Simulation summary

Ag1 Mg1 Sr2 in P4/mmm was studied in DFT (r2SCAN), where its atomic volume equals 33.1 Å³/atom.
LaAu2Sn in P63/mmc was studied in DFT (r2SCAN), where its CIE L* equals 75, its CIE a* equals 0.00, its yellowness (b*) equals 2 and its colour coordinate C* (CIELAB) equals 2.